formula, symmetry, functional, r2SCAN gap with the coupling [eV]
monoclinic C13H18F3NO4, "P21, #4", r²SCAN + spin-orbit coupling, 4.31
CdF2·H2O, Cmc21, r²SCAN + spin-orbit coupling, 4.04
K3Y3ZrS8, R-3m, r²SCAN + spin-orbit coupling, 2.19
tetragonal Fr-K-Ga compound Fr2KGa9, "I-4m2, #119", r²SCAN + spin-orbit coupling, 0.33
monoclinic C17H17N3O2S, "P21, #4", r²SCAN + spin-orbit coupling, 3.73
triclinic C20H18Cl4N8Pd2, "P-1, #2", r²SCAN + spin-orbit coupling, 2.55
Sr4Al6CrO16, I-4m2, r²SCAN + spin-orbit coupling, 2.81
triclinic C11H17Br2InN4OS, "P-1, #2", r²SCAN + spin-orbit coupling, 2.06